DFT results

crystal & method & interfacial energy [J m⁻²] \\
\hline
VRh3 on 4H-SiC(0001) & DFT (r2SCAN) & 0.48 \\
ScPt contact to H-terminated diamond(111) & DFT (r2SCAN) & 0.06 \\
ErAu2 contact to GaAs(100) & DFT (r2SCAN) & 0.29 \\
Ta3Au on AlN(0001) & DFT (r2SCAN) & 2.10 \\
MgPd on c-BN(001) & DFT (r2SCAN) & 4.19 \\
Ti contact to AlAs(110) & DFT (r2SCAN) & -0.19 \\
TaS2 contact to 4H-SiC(0001) & DFT (r2SCAN) & 1.47 \\
Ta2B contact to AlAs(001) & DFT (r2SCAN) & 1.48 \\
Ti2AlN contact to Si(100) & DFT (r2SCAN) & -0.17 \\
Rh2Ge contact to β-Ga2O3(001) & DFT (r2SCAN) & 1.76 \\
SnP3 on 6H-SiC(0001) & DFT (r2SCAN) & 1.44 \\
V2C contact to AlGaAs2(001) & DFT (r2SCAN) & 1.64 \\